compound & space group & system & method & remark & result \\
\hline
a regular Hf-O bond near the interface of HfO2 on GaN(0001) & - & 1.4 Å into the amorphous HfO2 from interface 1, the Ga face, (0001), of GaN against HfO2, total charge 0, reaction: among the atoms of Hf-O + H2, a step that breaks H-H and forms O-H, Hf-H and Hf-H & RPBE & one path at one site in one model; not checked against measurements & reaction energy (negative = exothermic) -0.06 eV \\
Ga on Al's site near the interface of amorphous Al2O3 on amorphous In3GaZn2O8 & - & 0.5 Å into the amorphous Al2O3 from interface 1, at a site bonded to 4 O & HSE06 & one site in one model; shallow levels aren't counted & thermodynamically stable charge state for all Fermi levels in the gap of amorphous In3GaZn2O8 0.00 e \\
amorphous In-Ga-Zn-O (In:Ga:Zn = 3:1:2) & - & Ga atom (bonded to 4 O; to 5 O without the defect; 2.37 Å from the defect) at an O vacancy (charge +2; the missing O was bonded to 1 In, 2 Ga and 1 Zn; nearest metals Zn at 2.2 Å, Ga at 2.3 Å, Ga at 2.4 Å, In at 2.5 Å and Zn at 3.4 Å) & LAK on r²SCAN geometries & such values missed their lab check; a learned potential made the glass & ⁷¹Ga quadrupole coupling constant (C_Q) -18.8 MHz \\
Ga7AlAs8 & F-43m & arsenic-site hydrogen (HAs), an ordered alloy, on the 16e site with 4 Ga neighbours at a mean 2.46 Å & DD-RSH-CAM & spin-orbit coupling matters here, and is left out & trap level Et − Ev (+2/0) 0.59 eV; trap depth Ec − Et (+2/0) 1.12 eV; trap level Et − Ev (0/−2) 1.16 eV; trap depth Ec − Et (0/−2) 0.55 eV \\
Ga vacancy near the interface of a HfO2 layer on a GaAs(110) substrate & - & 1.1 Å into the GaAs from interface 2, the lower (110) face of GaAs against HfO2, at a site bonded to 3 As + 1 O & HSE06 & one site in one model & spin-only total magnetic moment of the supercell, charge state -3 0.00 μB; shortest O–As separation across the vacancy, charge state -3 3.44 Å \\
gaseous Sb(NEtMe)2(OH)⁺ & - & doublet, cation of: bis(ethylmethylamido)(hydroxo)antimony & ωB97X-D3(BJ) & - & Hirshfeld charge on Sb 0.64 e; least positive Hirshfeld charge on one ethylmethylamido ligand 0.05 e; most positive Hirshfeld charge on one ethylmethylamido ligand 0.43 e; Hirshfeld charge on the hydroxyl group -0.12 e; unpaired spin population on antimony from Hirshfeld analysis 0.01; lowest Hirshfeld spin population on one ethylmethylamido ligand 0.07 \\
adsorbate-free Rh(111) & - & surface Rh atom (bonded to 9 Rh, and to C of the adsorbate; 0.1 Å above the adsorbate-free surface's top heavy atom; one of 2 alike) beside intact adsorbed Pt(MeCp)Me3, coverage 1.01 per nm² & r²SCAN+rVV10 & partly dissociated, with a bond stretched by over 18% & lower end of the Rh–Rh bond-length range 2.66 Å; longest Rh–Rh bond length 2.75 Å; distance from surface Rh to the bonded C atom of the adsorbate 2.13 Å \\
cubic diamond (C) & - & hydrogen–arsenic defect pair (H_i–As_C), net spin 1 μB at charge +1 and 0 μB at charge 0, in a metastable form at charge +1 & HISS & the pair isn't bound at some charges; this method missed its lab check & trap level Et − Ev (+1/0) 2.42 eV; trap depth Ec − Et (+1/0) 3.60 eV \\
bare NiAl(110) surface & - & ordered monolayer of the thiol C12H23F3S (R-SH → RS* + ½ H2, R = 12,12,12-trifluorododecyl), 2.89 molecules per nm², 1 per cell & rev-vdW-DF2 & this kind of calculation missed its lab check; such changes were mostly too negative & coating-induced work function change -0.20 eV \\
extra Co atom in amorphous SiOₓ with x = 1.5 & - & charge +1, mean over cells & r2SCAN & not checked against measurements; the glass is a bond-switching model & diffusion barrier for 10 Å of travel starting at the global-minimum site 1.75 eV \\
zinc-blende SiGe & - & vacancy–vacancy defect pair (VSi–VGe), an ordered alloy, charge +1, spin 1/2, about Cs symmetry, nucleus: Si with 4 Ge at 2.40 Å, 11.8 Å from the atom with the most spin & HSE06 & rough, as it's sensitive to the k-mesh; the isotropic part lacks core polarization & ²⁹Si principal hyperfine coupling constant (smallest in magnitude) -8.72 MHz; middle principal silicon-29 HFC value by magnitude -9.36 MHz; ²⁹Si HF tensor principal value Aii (largest in magnitude) -11.4 MHz \\
amorphous oxide of Ga and Zn in the atomic ratio 1:2 & - & O atom (bonded to 1 Ga and 2 Zn; to 2 Ga and 2 Zn without the defect; 3.95 Å from the defect) at interstitial H (charge +1; as a hydroxyl; nearest metals Zn at 2.4 Å, Zn at 2.5 Å, Zn at 2.6 Å, Zn at 3.2 Å and Zn at 3.2 Å) & HSE06 on r²SCAN geometries & such values missed their lab check; a learned potential made the glass & nuclear quadrupole coupling constant C_Q of ¹⁷O -2.99 MHz \\
3C-SiC & - & silicon-site iron (FeSi), 3C polytype, charge +2, spin 1, about Td symmetry, nucleus: Si with 4 C at 1.87 to 1.92 Å, 3.11 Å from the atom with the most spin, mean of 12 alike & r²SCAN on HSE06 geometries & may be spin-contaminated; the isotropic part lacks core polarization & ²⁹Si isotropic hf coupling (Axx + Ayy + Azz)/3 -12.3 MHz; anisotropic part b of the silicon-29 hyperfine interaction (where A∥ = a + 2b) -1.44 MHz \\
bare Ni(111) & - & ordered monolayer of the carboxylic acid C12H25NO2 (R-COOH → RCOO* + ½ H2, R = 11-aminoundecyl) & r²SCAN+rVV10 on rev-vdW-DF2 geometries & not checked against measurements; a small difference, which magnifies errors & reaction energy per additional molecule as coverage goes from 3.85 to 4.81 nm⁻² (negative if favourable) -2.2 eV; reaction energy per additional molecule as coverage goes from 4.81 to 5.50 nm⁻² (negative if favourable) -2.0 eV \\
CH2CCH2(ads) on NiSi2(111) with Si termination and a precoverage of 2.6 Si/nm² & - & 1.15 nm² cell & r²SCAN+rVV10//rev-vdW-DF2 & the same calculation in rev-vdW-DF2 missed its lab check on clean surfaces; the surface itself rearranges & adsorption energy E_ads (negative = bound) -2.44 eV; weakening of adsorption relative to the clean surface (positive if weaker) -0.12 eV \\
Si2N2O & Cmc21 & phosphorus–fluorine defect pair (PSi–FO), charge -1, spin 1/2, about C1 symmetry, nucleus: F with 1 Si at 1.59 Å, part of the defect, 3.33 Å from the atom with the most spin & HSE06 & this charge is never the stable one; in a test radical the isotropic part was over 25% off the all-electron value & isotropic ¹⁹F hyperfine coupling constant -0.70 MHz; axial component b of the fluorine-19 hyperfine interaction (A∥ = a_iso + 2b) 1.03 MHz \\
Ti-for-Al substitution at the Σ5 (210)[001] symmetric tilt grain boundary in RuAl of CsCl type & - & one solute atom per 1.19 nm² & PBEsol & not checked against measurements & segregation energy at the most stable site, relative to a substitutional site in bulk RuAl (negative = favorable segregation) -0.01 eV \\
β-Si3N4(0001) bearing 6.0 NH2 groups and 6.0 NH groups per nm² & - & reaction N-SiH(NMe2)2* + NH2 → N-SiH(NH2)(NMe2)* + NMe2 (ligand's substitution by a radical; following N-H* + SiH(NMe2)3 → N-SiH(NMe2)2* + HNMe2; the grafted Si is bonded to one NH of the surface), 1.50 nm² cell & RPBE//r²SCAN+rVV10 & not checked against measurements; an electron probably moves on adsorption; the surface has already gained unpaired spins & ΔE_ads before reaction (negative if bound) -0.10 eV \\
substitutional P on a Si site at the C54 TiSi2(001)/bcc Ta(110) coincidence interface & - & substituting on the most compressed Si site, one solute atom per 1.18 nm², matched at 6:15 surface cells, rotated by 10.7°, Ta strained by 1.6% and 0.2%, with a the shortest axis and c the longest & r2SCAN & not checked against measurements; an idealized interface, with no sites tried inside the Ta & ΔE_seg from a substitutional site in bulk TiSi2 (negative = attractive) -0.12 eV \\
second transition state for Si–O bond cleavage by aqueous F⁻ in the SiO2 cluster model Si(OH)2F-OSi(OH)3 & - & 2 further explicit waters, etchant at 1 mol/L, associative path; at this point: Si-O breaks & B3LYP-D4/C-PCM & - & Si–O distance to the leaving group 2.510 Å; magnitude of the imaginary frequency ν‡ 129 cm^-1 \\
scandium and molybdenum co-doped tetragonal-phase ZrO2 (P42/nmc), at 12.5% and 6.25% of cation sites, respectively & - & stress-free, one quasi-random Zr26Sc4Mo2O64 cell & HSE06 on r²SCAN+rVV10 geometries & not checked against measurements & top of the occupied states relative to that of the polar Pca2_1 phase, anion-aligned -0.17 eV; conduction-band offset relative to the polar Pca21 phase (anion-aligned) 0.39 eV \\
V_N–2F complex near the SiO2/GaN(1-100) interface & - & 0.5 Å into the GaN from interface 1 & HSE06 & one site in one model; the defect moves or rebonds away from this site; includes a wider rearrangement of the stack; not checked against measurements & dissociation energy into 2 free F atoms, Fermi level at the VBM of GaN 6.27 eV; energy released on binding 2 free F atoms, EF at mid-gap of GaN 9.48 eV \\
one additional O atom incorporated in an amorphous Cu50Ta50 matrix & - & in one cell, at the most stable site, with nearby atoms Ta 2.02, Ta 2.05, Ta 2.09, Ta 2.11 Å away, without zero-point energy & RPBE on rescaled r²SCAN geometries & not checked against measurements; a learned potential made the glass & energy of solution per solute atom at the most favorable site with respect to gas-phase triplet O2 -3.42 eV \\
amorphous In-Ga-Zn-O (In:Ga:Zn = 1:4:1) & - & O atom (bonded to 3 Ga; 3.19 Å from the defect) at an O vacancy (charge 0; the missing O was bonded to 1 In, 2 Ga and 1 Zn; nearest metals Ga at 1.5 Å, Zn at 1.8 Å, In at 2.3 Å, Ga at 2.8 Å and Zn at 3.1 Å) & LAK on r²SCAN geometries & such values missed their lab check; a learned potential made the glass & nuclear quadrupole coupling constant C_Q of ¹⁷O 4.54 MHz \\